According to r2SCAN+rVV10, zinc-blende HfN has an electronic density of states near the Fermi level (within about 0.2 eV) of 0.292 states/eV per atom and an average Fermi velocity of 7.963 10⁵ m/s.
According to r²SCAN, MoW2N3 (space group P-6m2) has an electronic density of states near the Fermi level (within about 0.2 eV) of 0.535 states/eV per atom.
At the revTPSS level, PdPtGe2 (space group Pmc21) (in the PtNiGe2 lattice) shows an electronic density of states near the Fermi level (within about 0.2 eV) of 0.231 states/eV per atom.
According to GFN1-xTB (tight binding), WNbS2Se2 (space group P-6m2) ((0001)-plane biaxial strain: +3%, cell clamped out of plane) has an electronic density of states near the Fermi level (within about 0.2 eV) of 0.803 states/eV per atom, an E_strained − E_unstrained of 13.79 meV/atom and an average in-plane stress (σ_xx + σ_yy)/2 (tensile > 0) of 4.156 GPa.